Simulation summary

cubic Ru3HgC (Pm-3m), lattice fixed to that of Fe3HgC / LAK / near-Fermi-level density of states (DOS, window half-width ≈ 0.2 eV): 1.098 states/eV per atom
hexagonal Ti4CoAlN2 (P-6m2), under 4.5 GPa pressure / LAK / near-Fermi-level density of states (DOS, window half-width ≈ 0.2 eV): 0.724 states/eV per atom
hexagonal Tl3Pb (P63/mmc) / r²SCAN / near-Fermi-level density of states (DOS, window half-width ≈ 0.2 eV): 0.469 states/eV per atom
orthorhombic NbW5 (Cmmm) / PBE / near-Fermi-level density of states (DOS, window half-width ≈ 0.2 eV): 0.417 states/eV per atom